amorphous In-Ga-Zn-O (In:Ga:Zn = 2:3:1), In atom (bonded to 6 O; 2.33 Å from the defect) at an O vacancy with one H 5.5 Å away (charge +1; as H on metal; the missing O was bonded to 1 In and 2 Ga; the metals nearest to the vacant site are Ga at 1.8 Å, Ga at 2.1 Å, In at 2.3 Å, Ga at 2.8 Å and Ga at 3.3 Å)
functional: HSE06 on r2SCAN geometries
remark: such values missed their lab check, which had only other elements; a learned potential made the glass; the sign means little, as η is near 1
quadrupole coupling C_Q of ¹¹⁵In: -268 MHz

Ga dangling-bond centre with two As and one O neighbours near the interface of Al2O3 and cation-terminated In0.5Ga0.5As(001), 0.5 Å into the In0.5Ga0.5As from interface 1, the upper cation-terminated (001) face of In0.5Ga0.5As against Al2O3, total charge 0, reaction: among the atoms of Ga• + HCl, a step that breaks As-In, In-O, O-Al and Cl-H and forms In-O, In-Cl, Ga-H and Al-O
functional: HISS + transition-state theory with a kT/h prefactor
remark: one path at one site in one model; a more direct path may be much lower; the reactants have a lower arrangement; not checked against measurements
log10 of the zero-point-corrected forward rate per second (at 125 °C): 10.2
log10 of the zero-point-corrected forward rate per second (at 400 °C): 11.5